Computed values

HSE06-D3//r2SCAN+rVV10 predicts that BuSH adsorbed on β-Si3N4(0001) with 6.0 NH2 and 6.0 NH per nm² (adsorbed as the whole molecule, 0.67 per square nanometre) (remark: not checked against measurements) has an adsorption energy E_ads (negative = exothermic) of -0.56 eV. r2SCAN+rVV10 predicts that InMe3 adsorbed on bare α-quartz SiO2(0001), closed by siloxane bridges (adsorbed as the whole molecule, 0.70 per square nanometre) (remark: not checked against measurements) has an adsorption energy E_ads (negative = exothermic) of -0.55 eV. r2SCAN+rVV10 gives SiH4 on fluorinated α-Al2O3(0001) (5.1 terminal and 5.1 bridging F per nm²) (adsorbed as the whole molecule, 0.73 per square nanometre) (remark: not checked against measurements) an adsorption energy E_ads (negative = exothermic) of -0.33 eV. rev-vdW-DF2//r2SCAN+rVV10 predicts that CHF3 adsorbed on Si(110)-(1×1)-H with monolayer H termination of the top Si atoms (adsorbed as the whole molecule, 0.80 per square nanometre) (remark: not checked against measurements) has an adsorption energy E_ads (negative = exothermic) of -0.14 eV. HSE06-D3//r2SCAN+rVV10 predicts that SiMe4 adsorbed on hydroxylated monoclinic HfO2(-111), with 2.3 terminal OH and 2.3 bridging OH per nm² (adsorbed as the whole molecule, 0.76 per square nanometre) (remark: not checked against measurements) has an adsorption energy E_ads (negative = exothermic) of -0.77 eV. r2SCAN+rVV10//rev-vdW-DF2 predicts that Mo(PhEt)2 adsorbed on Mo(110) precovered with 0.6 PhEt per nm² (1.75 nm² cell, PhEt: ethylbenzene) (remark: the same calculation in rev-vdW-DF2 missed its lab check on clean surfaces) has an E_ads (negative if bound) of -2.17 eV and a change in adsorption energy relative to the clean surface (positive = weaker binding) of 0.35 eV. rev-vdW-DF2 predicts that Ru(dmpd)2 adsorbed on Ru(0001) precovered with 7.5 NH per nm² (1.59 nm² cell, dmpd: 2,4-dimethylpentadienyl) (remark: this method missed its lab check on clean surfaces) has an E_ads (negative if bound) of -0.26 eV.